Computed values

[r²SCAN+rVV10] CuLiNiSb2Zn (space group I212121): formation enthalpy = -0.2 eV/atom